Simulation summary

hydroxylated hexagonal La2O3(0001), with 10.0 OH per nm², surface O atom (bonded to 3 La, and to Zr of the adsorbate; 0.1 Å below the adsorbate-free surface's top heavy atom) beside the adsorbed product of the step O-H* + O-Zr(C5H5)(NMe2)2* → (O)2Zr(C5H5)(NMe2)* + HNMe2 (earlier: ZrCp(NMe2)3 binds at O-H and loses NMe2 as HNMe2), coverage 0.83 per nm² / r²SCAN ΔSCF on r²SCAN+rVV10 geometries (remark: its lab check passed, but had no case like this; one of several forms of this termination; the surface is metastable, as it has a lower form; the substrate's O line converged slowly; the product may have lower forms; a little less sure, as it converged slowly) / XPS chemical shift of O 1s from the substrate component 0.57 eV / final-state (screening) contribution to the O 1s binding energy shift from the substrate line 0.17 eV
amorphous InGaZnO4 with an amorphous HfO2 overlayer, O atom (bonded to 1 Ga at 1.85 Å, 1 Zn at 1.96 Å and 1 In at 2.15 Å; 2.6 Å from the defect's centre; 5.2 Å into the amorphous InGaZnO4 from the interface) at an O vacancy (charge 0; 6.3 Å into the amorphous InGaZnO4 from the interface) in a stack / PBEsol ΔSCF on HSE06 geometries (remark: atoms' shifts narrowly missed their lab check; one small model of the interface; includes a wider rearrangement of the stack) / ΔBE (O 1s, same atom, with defect minus without) -0.16 eV / ΔE_B^initial(O 1s) vs. the same atom without the defect -0.01 eV / O 1s ΔBE, final-state part (with defect minus without, same atom) -0.15 eV
α-cristobalite SiO2(101) surface with 4.9 single silanol groups per nm², O atom (in C9H22O4V; bonded to C and V; one of 3 alike) of the adsorbed product of the step O-H* + VO(OiPr)3 → O-V(OH)(OiPr)3*, coverage = 0.61/nm2 / PBEsol ΔSCF on r²SCAN+rVV10 geometries (remark: not checked against measurements; the product may have lower forms) / core-level O 1s binding-energy shift (relative to O bonded to C and V in gaseous VO(OiPr)3) 0.33 eV
amorphous In-Zn-O with In:Zn = 5:1, O atom (neighbours In at 2.10 Å (which has 5 O), In at 2.14 Å (5 O), In at 2.20 Å (5 O), In at 2.55 Å (7 O)), defect-free, melt-quenched sample 3 / HSE06 ΔSCF on r²SCAN geometries (remark: not checked against measurements; a learned potential made the glass) / O 1s chemical shift in binding energy, referenced to the average of all O sites in the defect-free film 0.11 eV
zircon-type hafnium silicate, Ti–vacancy complex (Ti_Hf–V_Hf), charge -2, atom: O with 1 O at 1.49 Å, 1 Si at 1.71 Å and 1 Hf at 2.32 Å, 2.3 Å from the defect / HSE06 ΔSCF on r²SCAN geometries (remark: such values missed their lab check) / O 1s core-level shift (CLS) referenced to the ideal bulk crystal 2.04 eV
orthorhombic Hf0.5Zr0.5O2 between W(001) electrodes with 6.0 more O per nm², O atom (bonded to 1 Zr at 2.12 Å, 2 W at 2.15 to 2.17 Å and 1 La at 2.53 Å; bonded to the added La; 1.5 Å outside the electrode's outer plane that the polarization points towards) at La on Zr's site (2.7 Å into the orthorhombic Hf0.5Zr0.5O2 from the electrode's outer plane that the polarization points towards) in a stack / r²SCAN ΔSCF (remark: atoms' shifts narrowly missed their lab check; one small model of the interface; the stack has a lower, rebuilt form; includes a wider rearrangement of the stack) / ΔBE (O 1s, same atom, with defect minus without) 0.45 eV
a-SiO2 on a-InGaZnO4 (model 2), O atom (bonded to 1 Zn at 1.93 Å and 2 In at 2.06 Å; 2.7 Å from the defect's centre; 2.8 Å into the amorphous InGaZnO4 from the interface) at a Ga vacancy with added H (charge -2; 1.1 Å into the amorphous InGaZnO4 from the interface) in a stack / r²SCAN ΔSCF on HSE06 geometries (remark: atoms' shifts narrowly missed their lab check; one small model of the interface; includes a wider rearrangement of the stack; atoms move off their sites) / ΔBE (O 1s, same atom, with defect minus without) -0.64 eV
amorphous indium gallium zinc oxide with an atomic ratio of In:Ga:Zn = 1:1:2, O atom (of a hydroxyl; neighbours Zn at 1.99 Å (which has 4 O), Zn at 2.14 Å (5 O), In at 2.26 Å (5 O); H at 0.989 Å; 0.99 Å from the defect) at interstitial H (charge -1; as a hydroxyl; nearest metals Zn at 2.5 Å, Zn at 2.6 Å, Zn at 2.6 Å, Zn at 2.6 Å and In at 2.7 Å) / HSE06 ΔSCF on r²SCAN geometries (remark: a learned potential made the glass; it may ionize in a larger cell; metals trap two of the electrons, and in HSE06 such forms are almost never as stable as charge +1; includes a lasting rearrangement of the glass; without the cell's charged background, about 0.2 eV higher per unit of positive charge) / O 1s chemical shift in binding energy, referenced to the average of all O sites in the defect-free film 0.53 eV